First-principles data

| Crystal | Case | Theory | Length of the Si-Si bond being cleaved [angstrom] | MBO(Si–Si) for the bond being broken | Length of the developing molybdenum–silicon bond [angstrom] | Mo–Si Mayer bond order (forming bond) | Length of the developing silicon–oxygen bond [angstrom] | Si–O Mayer bond order (forming bond) |
|---|---|---|---|---|---|---|---|---|
| transition state for gas-phase addition of Si₂H₆ to MoO₂F₂ to form MoO(SiH₃O)(SiH₃)F₂ | on the singlet potential energy surface | ωB97X-D3(BJ) | 2.62 | 0.52 | 2.73 | 0.56 | 1.99 | 0.51 |